DFT results

We ran GGA-PBE on a neutral Si-on-Mn antisite (SiMn) (next to 8 Mn) in Mn3Si (trimanganese silicide) (Fm-3m, no. 225) (32-atom supercell) (remark: doubtful) and found that its mean outward relaxation of the nearest neighbours around the defect is -0.028 Å and its maximum atomic displacement in the host lattice is 0.032 Å.

When a neutral C vacancy (VC) in ZrNbC2 (R-3m, no. 166) (28-atom supercell) is calculated with GGA-PBE, the mean outward relaxation of the nearest neighbours around the defect is 0.095 Å and the maximum atomic displacement in the host lattice is 0.122 Å.

When a neutral Si vacancy (VSi) (next to 4 Sn) in ordered Si0.5Sn0.5 (R-3m, no. 166) (32-atom supercell) is calculated with GGA-PBEsol, the mean outward relaxation of the nearest neighbours around the defect is -0.341 Å and the maximum atomic displacement in the host lattice is 0.470 Å.

When a neutral Sn-on-Si antisite (4-fold site) in SnSi3O8 (Immm) (36-atom cell) is calculated with GGA-PBE, the mean outward relaxation of the nearest neighbours around the defect is 0.217 Å and the maximum atomic displacement in the host lattice is 0.225 Å.

We ran GGA-PBEsol on a neutral Al-on-Ga antisite (AlGa) in In2Ga2Al3P7 (I-4m2, no. 119) (28-atom supercell) and found that its mean outward relaxation of the nearest neighbours around the defect is 0.004 Å and its maximum atomic displacement in the host lattice is 0.005 Å.

When a neutral Al-on-Li antisite (AlLi) (5-fold site) in Li4AlTaO6 (Amm2, no. 38) (36-atom supercell) is calculated with GGA-PBEsol, the mean outward relaxation of the nearest neighbours around the defect is -0.188 Å and the maximum atomic displacement in the host lattice is 0.331 Å.

We ran GGA-PBE on a neutral As vacancy in In2PAs (P-4m2) (32-atom cell) and found that its mean outward relaxation of the nearest neighbours around the defect is -0.303 Å and its maximum atomic displacement in the host lattice is 0.416 Å.

When a neutral Y vacancy in YAlO3 (Imma) (40-atom cell) is calculated with GGA-PBEsol, the mean outward relaxation of the nearest neighbours around the defect is 0.160 Å and the maximum atomic displacement in the host lattice is 0.171 Å.

When a neutral Mo-on-W antisite (MoW) (next to 3 Se and 3 Te) in ordered W0.5Mo0.5Se1.5Te0.5 (P3m1, no. 156) (36-atom supercell) is calculated with rev-vdW-DF2, the mean outward relaxation of the nearest neighbours around the defect is -0.005 Å and the maximum atomic displacement in the host lattice is 0.006 Å.

We ran r2SCAN meta-GGA on a neutral Sr vacancy (VSr) in SrGa2 (strontium digallide) (P6/mmm, no. 191) (24-atom supercell) and found that its mean outward relaxation of the nearest neighbours around the defect is -0.008 Å and its maximum atomic displacement in the host lattice is 0.010 Å.

When a neutral Pt vacancy (VPt) in Ir2PtNiSi4 (Pm, no. 6) (32-atom supercell) is calculated with GGA-PBE, the mean outward relaxation of the nearest neighbours around the defect is -0.066 Å and the maximum atomic displacement in the host lattice is 0.170 Å.

We ran GGA-PBEsol on a neutral C-on-Sn antisite (CSn) in SnSi2C3 (I-4m2, no. 119) (30-atom supercell) and found that its mean outward relaxation of the nearest neighbours around the defect is -0.437 Å and its maximum atomic displacement in the host lattice is 0.437 Å.